First-principles data

Cr2SeTe2 [#166]
functional: r2SCAN+rVV10
minimum Cr–Se interatomic distance: 2.66 angstrom
minimum Cr–Te interatomic distance: 2.68 angstrom

CeGdCl3 [C2/m]
functional: r2SCAN+U
minimum Gd–Cl interatomic distance: 2.74 angstrom
minimum Ce–Cl interatomic distance: 2.87 angstrom